DFT results

- Al4 Co3 Fe1 (P4/mmm, #123), Ir replacing Co (site 2 of 2), 1 in 12: DFT (PBEsol) unit cell dimension a 2.838 Å, c-axis lattice parameter 11.38 Å, average distance from the dopant site to its 8 nearest neighbors 2.516 Å, per-atom volume change ΔV/V_0 1.383 %
- Al3 Rh1 Ru2 (101̄0) surface (P3̄m1, #164), 18.2 Å film: mBEEF (remark: doubtful: it includes the strain energy of another functional's geometry) surface energy σ 2.87 J m⁻²
- Al5 Ga1 La2 (Amm2, #38), Pb replacing Ga, 1 in 4: r2SCAN+SOC N(E) within ~0.4 eV of E_F 0.297 states/eV per atom
- Al2 Sn2 Sr3 (100) surface (Immm, #71), 4.5 Å film: PET-OMat-S (machine-learned potential) surface energy σ 0.65 J m⁻²
- Ba3 O9 Sr1 Ta2 (P3̄m1, #164), Ge replacing Ta, 1 in 4: r2SCAN meta-GGA unit cell dimension a 5.915 Å, c-axis lattice parameter 7.528 Å, average distance from the dopant site to its 6 nearest neighbors 1.932 Å, per-atom volume change ΔV/V_0 -2.123 %
- Ru5Pt7 (Cm): HSE03 N(E) within ~0.4 eV of E_F 0.797 states/eV per atom
- D03 WTa₃: DFT (PBEsol) (remark: doubtful: two programs disagree under PBEsol) refractive index at 589 nm 2.590, optical constant k at λ = 589 nm 2.529, refractive index at 193 nm 1.062, optical constant k at λ = 193 nm 3.248
- B2 Mn1 O6 Sr1 (R3̄, #148), N replacing O, 1 in 24: r2SCAN meta-GGA unit cell dimension a 4.801 Å, c-axis lattice parameter 16.38 Å, ⟨d_NN⟩ at the dopant site 1.449 Å, per-atom volume change ΔV/V_0 0.514 %